Compound; Space group; Case; Method; Remark; Result
wurtzite-type AlN with indium substituted on 16.7% of the cation sites; -; (0001) layer biaxially strained by +3%, one Al40In8N48 quasirandom cell, no configurational averaging; LDA; the same calculation in r2SCAN+rVV10 missed its lab check; electromechanical coupling kt² 13.8 %
amorphous HfO2 with 6.7 OH/nm²; -; "HfI4 adsorbed on a full inhibitor layer of butylphosphonic acid (bound by BuPO3H2 + OH* → PC4H10O3* + H2O; 3.3 per nm²), less one molecule per cell,, 1.19 nm² supercell"; transition-state theory on HSE06-D3(BJ)//r2SCAN+rVV10; "not checked against measurements; one patch of a glass that a learned potential made; with estimated vibrations"; "Arrhenius activation energy of molecular desorption (250 °C) 2.01 eV; log10 of the rate constant of molecular desorption in s⁻¹ (150 °C) -5.9; log10 of the rate constant of molecular desorption in s⁻¹ (250 °C) -1.3; log10 of the rate constant of molecular desorption in s⁻¹ (350 °C) 1.8"
alpha-Ga2O3; R-3c; aluminum substituting for gallium (Al_{Ga}); r2SCAN with HSE06 band edges + a polaron self-interaction correction; the host's gap may be too narrow; "transition level above valence band (+1/0) 0.75 eV; transition level below conduction band (+1/0) 3.89 eV"
formation of OsO3 and CO2 from OsO4 and CO by gas-phase O-atom transfer; -; -; transition-state theory with Eckart tunneling on r2SCAN-D4//ωB97X-D3(BJ); "the same calculation in ωB97M-V missed its lab check on rates; spin-contaminated"; "log10 of the rate constant in cm³ molecule⁻¹ s⁻¹ (100 °C, high-pressure limit) -29.4; log10 of the rate constant in cm³ molecule⁻¹ s⁻¹ (200 °C, high-pressure limit) -25.8; log10 of the rate constant in cm³ molecule⁻¹ s⁻¹ (300 °C, high-pressure limit) -23.4; log10 of the rate constant in cm³ molecule⁻¹ s⁻¹ (400 °C, high-pressure limit) -21.7"